- HfSSe in Pm, monoclinic: PBE0@PBE calculated band gap 1.76 eV